Q: What does r2SCAN+rVV10 give for Rb₂PtC₂ (10-10) on a trigonal Si₃N₄ (10-10) substrate?
A: The work of separation is 1.41 J/m^2, the shortest interatomic distance across the interface is 1.93 Å and the dipole-induced potential shift at the interface is -3.54 eV.

Q: What does r2SCAN+rVV10 give for TiW (111) [bcc (111)] on a CaMg₂Sb₂ (0001) substrate (remark: this method failed a lab check: work of separation)?
A: The work of separation is 2.75 J/m^2.

Q: What does r2SCAN+rVV10 give for Na (110) on a CrO₂ (110) substrate?
A: The work of separation is 2.58 J/m^2, the shortest interatomic distance across the interface is 2.17 Å and the contact potential V_c is -3.09 eV.

Task: estimate the r2SCAN+rVV10 result for Ta₂C (01-11) on a Nb₂O₅ (100) substrate (remark: this method failed a lab check: work of separation).
Answer: work of separation 2.61 J/m^2

Q: What does r2SCAN+rVV10 give for YP (100) on a HgCdTe₂ (001) [zincblende (100)] substrate (remark: this method failed a lab check: work of separation)?
A: The work of separation is 0.501 J/m^2.

Task: estimate the r2SCAN+rVV10 result for P63/mmc Ti3Al(0001) on P-6m2 WC(10-10), fit 3.
Answer: work of separation 5.84 J/m^2, shortest interatomic distance across the interface 1.97 Å and contact potential V_c -1.08 eV

Task: estimate the r2SCAN+rVV10 result for Pd₅B₂ (100) on a V₂Se₉ (110) substrate (remark: this method failed a lab check: work of separation).
Answer: work of separation 1.61 J/m^2

Task: estimate the r2SCAN+rVV10 result for PtS₂ (0001) on a t-HfO₂ (101) substrate.
Answer: work of separation 0.704 J/m^2, shortest interatomic distance across the interface 2.84 Å and dipole-induced potential shift at the interface -0.552 eV